Compound; Symmetry; Theory; Result
FrZn2HP2O8; Cmce, orthorhombic; DFT (r2SCAN); "calculated direct gap E_g^dir 4.62 eV; calculated band gap including spin-orbit coupling 4.62 eV; calculated lowest direct bandgap including spin-orbit interaction 4.62 eV"
MnNi5Pt6; Cmmm, orthorhombic; DFT (r2SCAN); Mn magnetic moment 3.91 μ_B
Lu7YO12; I212121; DFT (r2SCAN); "electron effective mass along [100] 0.46 m0; electron effective mass along b 0.47 m0; effective electron mass in the c direction 0.47 m0"
Ag4SbSe5; I4/m, tetragonal; DFT (r2SCAN); occupied Se 4p band centre relative to E_F -3.04 eV
AgN2HO6; C2/c; r²SCAN+rVV10 shifted to the HSE06 gap; "static refractive index n(0) 1.75; electronic part of the relative permittivity (ε_el) 3.07; refractive index at 589 nm 1.79; birefringence Δn at long wavelengths 0.323; optical anisotropy Δn (589 nm) 0.353; Abbe number V_d 29"
Zr3CdH; Pm-3m, cubic; DFT (r2SCAN); "wavelength at the reflectance minimum 460 nm; dip reflectivity R_dip 42 %"
LaNiC2; Amm2, orthorhombic; DFT (r2SCAN); "mean atoms-in-molecules (AIM) charge on La 1.65 e; mean atoms-in-molecules (AIM) charge on Ni 0.12 e; mean atoms-in-molecules (AIM) charge on C -0.88 e"
Ag3Cl3F; Cmcm; r²SCAN+rVV10; g(E_F) 0.36 per eV per atom
Ga2AmSe4; Cccm, orthorhombic; r²SCAN+rVV10; net magnetization 0.00 μB/atom
Ca3Sn2; P4/mbm, tetragonal; DFT (r2SCAN); "μ_0M_s 0.038 T; Fermi-level spin polarization 60 %"
Ba2N2I; C2/c, monoclinic; r²SCAN+rVV10; "per-atom electron population of the occupied Ba(5p) states 5.9; occupied Ba 5p band centre relative to E_F -13.65 eV; per-atom electron population of the occupied N(2p) states 3.8; occupied N 2p band centre relative to E_F -4.57 eV; per-atom electron population of the occupied I(5p) states 5.6; occupied I 5p band centre relative to E_F -4.24 eV"
AgInSe2; P3m1, trigonal; r²SCAN+rVV10; "V_zz at the Ag nucleus 8.82 ×10²¹ V/m²; asymmetry parameter η of the Ag EFG tensor 0.00; V_zz at the In nucleus -11.3 ×10²¹ V/m²; asymmetry parameter η of the In EFG tensor 0.00; In NQCC (absolute value) 212 MHz; highest nuclear quadrupole resonance frequency of indium 35.3 MHz"